Within DFT (r2SCAN), an O atom (bonded to 2 In and 1 Ga; 3.34 Å from the defect) at interstitial H (charge +1; as a hydroxyl; nearest metals Ga at 2.5 Å, In at 2.7 Å, In at 2.8 Å, Ga at 3.1 Å and In at 3.1 Å) in InGaZnO4 in the amorphous state (remark: such values missed their lab check; a learned potential made the glass) is found to have a ¹⁷O C_Q of 5.36 MHz and an EFG tensor asymmetry of 0.51.